Simulation summary

With r²SCAN+rVV10, we obtain for GeNa2Te4U [P2/m, #10] an E_VBM − E_VBM(opposite spin) of 0.26 eV and a fully spin-polarised energy range at the bottom of the conduction band of 0.95 eV. Calculations on Sr2NiV11O22 [Pm] with r²SCAN+U yield an E_VBM − E_VBM(opposite spin) of 0.06 eV and a fully spin-polarised energy range at the bottom of the conduction band of 0.65 eV. Calculations on CdF5Pu [C2/c, #15] with r²SCAN+U yield an E_VBM − E_VBM(opposite spin) of 3.29 eV and a fully spin-polarised energy range at the bottom of the conduction band of 0.16 eV. With r²SCAN+U, we obtain for TlBaPuCl6 [Cc] an E_VBM − E_VBM(opposite spin) of 0.99 eV and a fully spin-polarised energy range at the bottom of the conduction band of 1.63 eV. Calculations on O5ScTi2 [Cc, #9] with r²SCAN+U yield an E_VBM − E_VBM(opposite spin) of 3.04 eV and a fully spin-polarised energy range at the bottom of the conduction band of 0.10 eV. With r2SCAN, we obtain for CeRhTe [F-43m, #216] an E_VBM − E_VBM(opposite spin) of 0.57 eV and a fully spin-polarised energy range at the bottom of the conduction band of 0.01 eV. Calculations on Ca3Ni2O12V3 [I-42d, #122] with r²SCAN+U yield an E_VBM − E_VBM(opposite spin) of 2.04 eV and a fully spin-polarised energy range at the bottom of the conduction band of 0.11 eV. Calculations on Cl4Np [I4_1/amd, #141] with r²SCAN+U yield an E_VBM − E_VBM(opposite spin) of 0.11 eV and a fully spin-polarised energy range at the bottom of the conduction band of 0.94 eV. Calculations on Ba3Ga2O8Y [C2/m, #12] with r2SCAN yield an E_VBM − E_VBM(opposite spin) of 0.01 eV and a fully spin-polarised energy range at the bottom of the conduction band of 2.91 eV. Calculations on Ca3Ce2N6Np [C2/m, #12] with r2SCAN yield an E_VBM − E_VBM(opposite spin) of 1.14 eV and a fully spin-polarised energy range at the bottom of the conduction band of 0.08 eV. Calculations on GdTiO3 [Pnma] with r²SCAN+U yield an E_VBM − E_VBM(opposite spin) of 3.08 eV and a fully spin-polarised energy range at the bottom of the conduction band of 0.56 eV. With r²SCAN+U, we obtain for Ca3Fe4Mo6O24 [P-1] an E_VBM − E_VBM(opposite spin) of 1.44 eV and a fully spin-polarised energy range at the bottom of the conduction band of 0.01 eV. With r²SCAN+rVV10, we obtain for C12H14Cl6N2Pu [P-1, #2] an E_VBM − E_VBM(opposite spin) of 0.66 eV and a fully spin-polarised energy range at the bottom of the conduction band of 1.02 eV. With r²SCAN+U, we obtain for La3O8PuRb4 [R-3m, #166] an E_VBM − E_VBM(opposite spin) of 2.37 eV and a fully spin-polarised energy range at the bottom of the conduction band of 0.06 eV. Calculations on Br6Na2U [P-3m1, #164] with r²SCAN+U yield an E_VBM − E_VBM(opposite spin) of 0.70 eV and a fully spin-polarised energy range at the bottom of the conduction band of 1.04 eV. Calculations on La2NiMnO6 [P21/c] with r²SCAN+U yield an E_VBM − E_VBM(opposite spin) of 0.59 eV and a fully spin-polarised energy range at the bottom of the conduction band of 1.04 eV.